Calculations on a F interstitial neighboring a H interstitial in m-HfO2 (charge 0, C1 symmetry, local vibrational mode: the 2nd highest of 2, a bend or wag of H across its bond to O) with RPBE at r2SCAN's lattice yield a harmonic frequency ω of 890 cm^-1.
Calculations on the band of the bend of OH bonded to two Al (the 3rd highest in wavenumber of 3 such; 2 modes per cell) at the reacting site before the step O-H* + O-HfCl3* → (O)2HfCl2* + HCl (earlier: HfCl4 binds at O-H and loses Cl as HCl) on hydroxyl-terminated α-Al2O3(0001) (15.3 μ-OH/nm²) (cell area 1.4 nm²) with rev-vdW-DF2 (remark: such values missed their lab check in r2SCAN+rVV10; less sure, as it couples to atoms that were held) yield an intensity-weighted band centre (harmonic) of 773 cm^-1.